First-principles data

Task: estimate the HSE06 result for Zr_Si in β-trisilicon tetranitride (energetically preferred configuration in each charge state) (remark: the supercell may bias an open shell's anisotropy; not checked against measurements).
Answer: ΔE^f (q = -1, EF = Ev, hydrostatic, ΔV/V0 = -1.5%) 345 meV, ΔE^f (q = -1, EF = Ev, hydrostatic, ΔV/V0 = +1.5%) -341 meV, change in defect formation energy at -2% biaxial strain in the (001) plane for charge state -1, with the Fermi level at the VBM 547 meV, change in defect formation energy at +2% biaxial strain in the (001) plane for charge state -1, with the Fermi level at the VBM -563 meV, change in defect formation energy at -1% strain under uniaxial stress along [100] for charge state -1, most favorable orientation, Fermi level at the VBM 28 meV and change in defect formation energy at +1% strain under uniaxial stress along [100] for charge state -1, most favorable orientation, Fermi level at the VBM -167 meV

Q: What does DD-PBE0 on HSE06 geometries give for Ge on Al's site next to interstitial H in alpha-Al2O3 (space group R-3c) (charge +1, spin 1/2, about C1 symmetry, nucleus: O with 3 Al at 1.85 to 1.99 Å and 1 Ge at 1.93 Å, 1.93 Å from the atom with the most spin) (remark: this charge is never the stable one)?
A: The a_iso(¹⁷O) is -141 MHz, the b(¹⁷O) in A∥ = a + 2b is -20.4 MHz and the net spin within the atom's Voronoi cell is 0.122 electrons.

Task: estimate the rev-vdW-DF2 result for iron substituting for tungsten next to one hydrogen adatom in free-standing monolayer 2H-WSe2.
Answer: q at EF = E_VBM + Eg/2 0.00 e

Task: estimate the r²SCAN result for the B_Ga–V_Ga pair in GaN (gallium mononitride) (charge -3, C1 symmetry, local vibrational mode: the 3rd highest of 6 found about its light atoms, in a phonon gap) (remark: the defect has a further local mode, which wasn't calculated; further local modes may be missing).
Answer: KE(defect B)/KE(mode) 0.40, fractional contribution to the mode's kinetic energy from the larger contributor of 2 nitrogen atoms 1.70 Å from the defect's boron 0.19, mode kinetic energy fraction on N at 1.73 Å from the defect's B 0.11, proportion of the vibrational mode's kinetic energy carried by an N neighbour 1.70 Å away from the B of the defect (lesser share of 2 such neighbours) 0.09, mode kinetic energy fraction on N at 1.51 Å from the defect's B 0.02 and vibration angle of the defect's B atom with respect to the c-axis 80 °

Q: What does r²SCAN give for amorphous W4N (without spin) (remark: a learned potential made the glass)?
A: The average net Bader charge of N is -1.56 e and the average net Bader charge of W is 0.39 e.

Q: What does LAK on r2SCAN geometries give for an In atom (bonded to 5 O at 2.05 to 2.22 Å) in reduced-density amorphous InGaZnO4 (ρ = 5.53 g cm⁻³) (undefected host, quenched structure no. 3) (remark: such values missed their lab check, which had only other elements; a learned potential made the glass)?
A: The nuclear quadrupole interaction constant C_Q(¹¹⁵In) is 148 MHz.

Task: estimate the optB88-vdW//rev-vdW-DF2 result for the dissociation of Al(N(CH3)2)Cl* into Al(N(CH3)2)* and Cl* on Al/Co-terminated CoAl(110) (remark: the same calculation in rev-vdW-DF2 missed its lab check).
Answer: activation energy from the adsorbed reactant 0.56 eV

Q: What does rev-vdW-DF2 give for the band of the O-H stretch of OH bonded to Si (one mode per cell) at the reacting site after the step Mo(CO)6 → Mo(CO)5* + CO on alpha-cristobalite SiO2 (101) surface carrying 4.9 × 10¹⁴ single silanols/cm² (1.6 nm² per periodic cell) (remark: the product may have lower forms)?
A: The avg. bond length (stretching bonds) is 0.970 Å.